Computed values

We ran HSE06 hybrid DFT on monoclinic ordered Cd0.4Zn0.6Se0.6Te0.4 (Cm, monoclinic) (on the lattice of Mg2Zn3Se3Te2) and found that its mean distance to the nearest neighbour is 2.521 Å and its mean distance from the Cd site to its 4 nearest neighbours is 2.689 Å.
When orthorhombic ordered GaP0.2As0.8 (Imm2, orthorhombic) (+3% biaxial strain in the (001) plane, other dimensions held) is calculated with r2SCAN meta-GGA, the mean distance to the nearest neighbour is 2.464 Å, the shortest distance from P to its first shell of neighbours is 2.413 Å and the longest distance from P to its first shell of neighbours is 2.446 Å.